Computed values

Formula & Symmetry & Theory & Result \\
\hline
KNbO2F2 & #11 & r²SCAN & distance to the next valence band 0.00 eV \\
AgAu3Zn & #2 & r²SCAN & absorption of a small sphere in water (400 to 700 nm) 30 μm²/μm³; absorption of a small sphere in water (700 to 1350 nm) 1.2 μm²/μm³ \\
LaCr2P2 & I4/mmm & r²SCAN & band centre from the Fermi level (filled shells, P 3p) -3.88 eV \\
Rb2Ag2SrCl6 & #12 & r2SCAN+rVV10 shifted to the HSE06 gap & refractive index at 589 nm (at 3° from c) 1.68; refractive index at 589 nm (along b) 1.69; refractive index at 589 nm (nearly perpendicular to the bc plane) 1.74 \\
WCr2Al & #225 & r²SCAN & volume 13.7 Å³/atom \\
Hf3Fe2 & #123 & r²SCAN & net moment 0.00 μB/atom \\
Sc5Ge2Sb2 & Cmce & r²SCAN & elastic constant (C11) 162 GPa; elastic constant (C12) 46.4 GPa; elastic constant (C13) 42.4 GPa; elastic constant (C22) 149 GPa; elastic constant (C23) 29.6 GPa; elastic constant (C33) 149 GPa \\
Sr2VH6 & Fm-3m & r²SCAN & energy of formation -0.57 eV/atom \\
Cr8P5 & Amm2 & r²SCAN & largest spin moment within a sphere 3.11 μB \\
AcBeZrN3 & P21/m & r²SCAN & mean electron mass 0.53 m_e \\
Tl3Tb2DySe6 & #12 & r2SCAN+rVV10 shifted to the HSE06 gap & refractive index at long wavelengths 2.74; electronic permittivity 7.50; refractive index at 589 nm 3.00; birefringence at long wavelengths 0.089; birefringence at 589 nm 0.115; onset of direct absorption at 1 per μm 2.83 eV \\
CrV2Se4S2 & P3m1 & r2SCAN+rVV10 & mean Bader basin volume (Cr) 9.5 Å³; mean Bader basin volume (V) 9.8 Å³; mean Bader basin volume (Se) 26.0 Å³; mean Bader basin volume (S) 24.4 Å³ \\
Ce3MnBi5 & #193 & r2SCAN+rVV10 & reflectance (450 nm) 48 %; reflectance (550 nm) 52 %; reflectance (633 nm) 53 %; reflectance (650 nm) 53 % \\
La5Rh3Al2 & #199 & r²SCAN & shear modulus 18.4 GPa; Young's modulus 50.7 GPa; Poisson ratio 0.38; density 6.96 g/cm³; hydrostatic bulk modulus 67.7 GPa; universal anisotropy index 0.55 \\
PuRhP & #194 & r²SCAN & sizes of spin moments (with spin-orbit coupling, Pu) 4.39 μB \\
Ti4SiBi2 & #140 & r²SCAN & states at the Fermi level 0.94 per eV per atom \\
CsKTcI6 & #149 & r2SCAN+rVV10 & nearest neighbours (Tc–I) 2.74 Å; nearest neighbours (K–I) 3.46 Å; nearest neighbours (Cs–I) 3.76 Å \\
RhCu5Zn6 & Cmmm & r²SCAN & electrons per atom (filled shells, Rh 4d) 8.8; band centre from the Fermi level (filled shells, Rh 4d) -2.44 eV; electrons per atom (filled shells, Cu 3d) 9.8; band centre from the Fermi level (filled shells, Cu 3d) -3.37 eV; electrons per atom (filled shells, Zn 3d) 10; band centre from the Fermi level (filled shells, Zn 3d) -7.70 eV \\
C8H3ClN3OS4 & #33 & r2SCAN+rVV10 & net moment 0.05 μB/atom \\
ScRh2In & #225 & r²SCAN & electrons per atom (filled shells, Sc 3d) 1.7; band centre from the Fermi level (filled shells, Sc 3d) -2.78 eV; electrons per atom (filled shells, Rh 4d) 8.4; band centre from the Fermi level (filled shells, Rh 4d) -2.75 eV; electrons per atom (filled shells, In 5s) 1.1; band centre from the Fermi level (filled shells, In 5s) -6.70 eV \\
Ba2Au3Ga4Sn & #115 & r²SCAN & mean Bader basin volume (Ba) 25.8 Å³; mean Bader basin volume (Au) 27.7 Å³; mean Bader basin volume (Ga) 18.4 Å³; mean Bader basin volume (Sn) 26.2 Å³ \\
Ti3SnC & Cmcm & r²SCAN & states at the Fermi level 0.54 per eV per atom \\
PdNTe & #14 & r2SCAN+rVV10 & interband ε2 (3 eV) 4.8; interband ε2 (5 eV) 5.1 \\
La6P2NSe3 & #12 & r2SCAN+rVV10 & electrons per atom (filled shells, N 2p) 4.0; band centre from the Fermi level (filled shells, N 2p) -2.67 eV; electrons per atom (filled shells, Se 4p) 4.5; band centre from the Fermi level (filled shells, Se 4p) -3.98 eV \\